Formula; Space group; Functional; Remark; Magnetic moment per atom [μB per atom]
BeF48Sn7Ti8; Fm-3m; PBE0; -; 0.00
Pd2S3; Pmmn; optB86b-vdW; -; 0.00
AcAu4Mg6; P-6m2; DFT-r2SCAN; -; 0.00
TaRu5; P-62m; DFT (LDA); -; 0.00
CuGaHg2Te4; I-42m; r2SCAN+rVV10; -; 0.00
Ni3Rh2; R-3m; DFT-r2SCAN; -; 0.77
CuNb3O8; P21/c; DFT-r2SCAN; -; 0.00
Pb2S5; P1; r2SCAN+rVV10; -; 0.00
Ti3Ta2MoB4; P2/m; DFT-r2SCAN; -; 0.00
Ga3Sb3Sc10; Amm2; DFT-r2SCAN; -; 0.00
Ag9La2Mg3; C222; DFT-r2SCAN; -; 0.00
Sc7Ru2Te2; Imm2; DFT-r2SCAN; the magnetic order is undecided; 0.13
Ag2GaTe3; Cc; DFT-r2SCAN; -; 0.00
Ba8Bi8In8NdO48Sr7; P1; DFT-PBEsol; 4f moments left out; 0.00
Mn3Fe2Ge3; P63/mcm; DFT-r2SCAN; -; 1.82
Ge3Lu8MnO20; P1; DFT-r2SCAN; the magnetic order is undecided; 0.09
layered perovskite Sr2MoO4; I4/mmm; DFT-HSE06; -; 0.00
Ca3Ru2O7 (bilayer calcium ruthenate); I4/mmm; DFT-r2SCAN; the magnetic order is undecided; 0.34
ordered In0.5Ga0.5AlO3; Pna21; DFT-r2SCAN; -; 0.00
BaCo2Si2; I4/mmm; DFT-r2SCAN; -; 0.00
La2OY2; P4/mmm; r2SCAN+rVV10; -; 0.00
Bi4MgTe7; P-3m1; r2SCAN+rVV10; -; 0.00
Fe7V6; R-3m; DFT-r2SCAN; -; 0.61
AsS2Tm3; Immm; DFT-r2SCAN; 4f moments left out; 0.00